GeSi2 (I-4m2), -2% uniaxial strain along [001] by GLLB-SC => effective mass of electrons 0.28 m_e
PtCuAl₂ (Cm) by DFT (PBE) => lowest optical phonon frequency at Γ (imaginary shown as negative) 117.2 1/cm
InBr (indium(I) bromide) (Pm-3m) by DFT (PBEsol) => bulk modulus 28 GPa
CdZn₅O₆ (Cm), +1.6% uniaxial strain along [001], other dimensions held by DFT (PBEsol) => mean NN distance 1.997 Å, shortest O nearest-neighbour distance 1.956 Å, maximum first-shell bond length around oxygen 2.186 Å
TaRuCoNi (F-43m) by DFT (PBEsol) => formation energy -0.01 eV atom⁻¹
InGa₂AlSb₄ (R3m), -1% biaxial strain in the (11-20) plane by DFT (PBE) => relative change in the (11-20) interplanar spacing 0.663 %
antiperovskite Cr3GaN (Pm-3m), -1% biaxial strain in the (001) plane by PET-OMat-S (machine-learned potential) => strain energy 3.018 meV/atom, direction-averaged in-plane stress σip (positive for tension) -4.373 GPa
WHfO₄ (Cmmm), on the lattice of WTiO4 by RPBE => DOS within ~0.2 eV of EF 0.592 states/eV per atom
RhCu3 (Cmme) by DFT (r2SCAN) => DOS within ~0.2 eV of EF 0.668 states/eV per atom
rutile-type ZrO2 (P42/mnm) by DFT (PBEsol) => lowest optical phonon frequency at Γ (imaginary shown as negative) 114.5 1/cm, ⟨ε∞⟩ 5.150, direction-averaged n(0) 2.269, ne − no 0.140; vs measured: ZrO2 (baddeleyite, P21/c): size of the birefringence 0.07 (greatest minus least index); ZrO2 (phase not stated): electronic permittivity 4.8 (refractive index squared), refractive index 2.15 (visible)
Sc₅GaN₆ (P2/m) by HSE03 => theoretical Eg (direct) 1.108 eV
alpha-PtO2 (P-3m1), +2.4% biaxial strain in the (0001) plane by DFT-LDA (remark: without LO-TO splitting) => highest Γ-point phonon frequency 551 1/cm; vs measured: unstrained PtO2 (α, P-3m1): highest zone-centre phonon 560 cm⁻¹ (Eg, highest of Raman-active modes only, Raman scattering)
SnTeO5 (Pnma) by DFT (r2SCAN) => average volume per atom 18.0 Å^3/atom
GaBN₂ (P-62m), at 1 GPa by DFT-LDA => average volume per atom 10.6 Å^3/atom
ZrTiPt2Si4 (Pm), -0.75% biaxial strain in the (010) plane by PET-MAD-S 1.6 (machine-learned potential) => average volume per atom 15.0 Å^3/atom
Y₂GaInN₄ (Cm) by DFT (PBE) => theoretical E_gap 0.82 eV